Computed values

monoclinic Na3GaS3 (No. 14) / r²SCAN / ρ_calc 2.51 g cm⁻³ / formation energy with respect to competing phases -1 meV/atom / E_coh per atom 3.36 eV/atom
LiGaPo2 (I-42d) / r2SCAN+rVV10 / ρ_calc 6.34 g cm⁻³ / formation energy with respect to competing phases 18 meV/atom / E_coh per atom 2.87 eV/atom
Ag12Zn12In11NbSe36 (Cm) / r2SCAN+rVV10 / ρ_calc 5.63 g cm⁻³ / formation energy with respect to competing phases 45 meV/atom / E_coh per atom 3.24 eV/atom
monoclinic IrBi2 (No. 14) / r2SCAN+rVV10 / ρ_calc 13.68 g cm⁻³ / formation energy with respect to competing phases -14 meV/atom / E_coh per atom 4.29 eV/atom / D(E_F) 0.07 per eV per atom
tetragonal Y2Rh (No. 140) / r²SCAN / ρ_calc 6.30 g cm⁻³ / formation energy with respect to competing phases 60 meV/atom / E_coh per atom 5.17 eV/atom / D(E_F) 1.01 per eV per atom
orthorhombic InBF4 (No. 62) / r2SCAN+rVV10 / ρ_calc 3.78 g cm⁻³ / formation energy with respect to competing phases -97 meV/atom / E_coh per atom 4.82 eV/atom
FeCo14Ge (P4/mmm) / r²SCAN / ρ_calc 8.95 g cm⁻³ / formation energy with respect to competing phases 67 meV/atom / E_coh per atom 4.65 eV/atom / D(E_F) 0.67 per eV per atom
trigonal Sr3ZnTa2O9 (No. 164) / r²SCAN / ρ_calc 7.13 g cm⁻³ / formation energy with respect to competing phases -11 meV/atom / E_coh per atom 6.32 eV/atom
orthorhombic La3Ga4 (No. 71) / r²SCAN / ρ_calc 6.27 g cm⁻³ / formation energy with respect to competing phases 1 meV/atom / E_coh per atom 4.05 eV/atom / D(E_F) 0.51 per eV per atom
monoclinic Zn8PdAl15O32 (No. 12) / r2SCANh / ρ_calc 4.84 g cm⁻³ / formation energy with respect to competing phases 12 meV/atom
monoclinic Sc2SnO5 (No. 15) / r²SCAN / ρ_calc 4.55 g cm⁻³ / formation energy with respect to competing phases 196 meV/atom / E_coh per atom 6.11 eV/atom
Hf2CS MAX phase (No. 194) / r²SCAN / ρ_calc 11.21 g cm⁻³ / formation energy with respect to competing phases -45 meV/atom / E_coh per atom 7.31 eV/atom / D(E_F) 0.14 per eV per atom
tetragonal Ta4NiB (No. 125) / r²SCAN / ρ_calc 15.08 g cm⁻³ / formation energy with respect to competing phases 87 meV/atom / E_coh per atom 7.46 eV/atom / D(E_F) 0.58 per eV per atom
CaSc5Pd6 (Cmmm) / r²SCAN / ρ_calc 6.80 g cm⁻³ / formation energy with respect to competing phases 21 meV/atom / E_coh per atom 4.76 eV/atom / D(E_F) 0.57 per eV per atom
Sr8BiZr7O24 (P-1) / r2SCAN0 / ρ_calc 5.79 g cm⁻³ / formation energy with respect to competing phases 22 meV/atom
Ag3AsSe3 (R3c) / r2SCAN+rVV10 / ρ_calc 6.55 g cm⁻³ / formation energy with respect to competing phases 20 meV/atom / E_coh per atom 3.06 eV/atom
tetragonal Ag2CdGeSe4 (No. 82) / r2SCAN+rVV10 / ρ_calc 5.72 g cm⁻³ / formation energy with respect to competing phases 11 meV/atom / E_coh per atom 3.16 eV/atom
ZrSnF6 (P2/c) / r2SCAN+rVV10 / ρ_calc 5.01 g cm⁻³ / formation energy with respect to competing phases -5 meV/atom / E_coh per atom 5.32 eV/atom [lab value: ZrSnF6 (phase not stated): density = 4.21 g/cm³ (298 K)]
triclinic Lu17Al6ZrO36 (No. 1) / r²SCAN / ρ_calc 8.54 g cm⁻³ / formation energy with respect to competing phases 56 meV/atom / E_coh per atom 7.05 eV/atom
tetragonal NiIr2 (No. 139) / r²SCAN / ρ_calc 18.80 g cm⁻³ / formation energy with respect to competing phases 55 meV/atom / E_coh per atom 6.26 eV/atom / D(E_F) 1.00 per eV per atom
orthorhombic VMn2NiP2 (No. 26) / r²SCAN / ρ_calc 6.37 g cm⁻³ / formation energy with respect to competing phases 16 meV/atom / E_coh per atom 4.44 eV/atom / D(E_F) 0.14 per eV per atom
tetragonal Fe3Pt4Ga (No. 123) / r²SCAN / ρ_calc 14.97 g cm⁻³ / formation energy with respect to competing phases 24 meV/atom / E_coh per atom 5.35 eV/atom / D(E_F) 0.48 per eV per atom
hexagonal Pr2Mn3Cu9As7 (No. 174) / r²SCAN / ρ_calc 7.57 g cm⁻³ / formation energy with respect to competing phases 31 meV/atom / D(E_F) 0.08 per eV per atom
orthorhombic Pt2PdSi (No. 62) / r²SCAN / ρ_calc 14.79 g cm⁻³ / formation energy with respect to competing phases 36 meV/atom / E_coh per atom 5.60 eV/atom / D(E_F) 0.24 per eV per atom
monoclinic Ti10WMoC6 (No. 8), spin-unpolarized / r²SCAN / ρ_calc 5.92 g cm⁻³ / E_coh per atom 6.57 eV/atom / D(E_F) 0.494 per eV per atom
YAgTe2 (P-421m) / r²SCAN / ρ_calc 6.27 g cm⁻³ / formation energy with respect to competing phases 4 meV/atom / E_coh per atom 3.98 eV/atom [lab value: density = 6.45 g/cm³ (tetragonal, AgGdTe2 type, X-ray)]
monoclinic Ba3Au3Zn (No. 12) / r2SCAN+rVV10 / ρ_calc 8.31 g cm⁻³ / formation energy with respect to competing phases 16 meV/atom / E_coh per atom 3.49 eV/atom / D(E_F) 0.63 per eV per atom
BiAuO2 (P63/mmc) / r²SCAN / ρ_calc 10.26 g cm⁻³ / formation energy with respect to competing phases 218 meV/atom / E_coh per atom 3.50 eV/atom
monoclinic Li2Ni3AlO6 (No. 5) / r²SCAN / ρ_calc 5.10 g cm⁻³ / formation energy with respect to competing phases 8 meV/atom / E_coh per atom 5.04 eV/atom
orthorhombic Zr3AlN (No. 63) / PBEsol / ρ_calc 6.12 g cm⁻³ / formation energy with respect to competing phases -35 meV/atom / D(E_F) 0.63 per eV per atom
rhombohedral La2Rh3Cu (No. 166) / r²SCAN / ρ_calc 9.80 g cm⁻³ / formation energy with respect to competing phases 11 meV/atom / E_coh per atom 5.31 eV/atom / D(E_F) 0.53 per eV per atom
orthorhombic Ca24Mg7ScO32 (No. 69) / r2SCAN0 / ρ_calc 3.49 g cm⁻³ / formation energy with respect to competing phases 109 meV/atom